{"formula": "Sb2Te3", "case": "recoiling Te atom, tetradymite, 6 × Sb coordination, 140-atom box at 0 K, r2SCAN+rVV10 equilibrium lattice, recoil about 3° off [10-10] and 36° off a bond, impact parameter 1.9 Å to the Sb atom 2.6 Å downstream, one 10.9 eV trajectory", "xc": "r²SCAN molecular dynamics", "residual misplaced atom count (interstitial, shifted or anti-site)": 1, "number of replacement atoms (excluding antisites)": 0.00, "final distance of the primary recoil atom from its original lattice site [angstrom]": 0.1}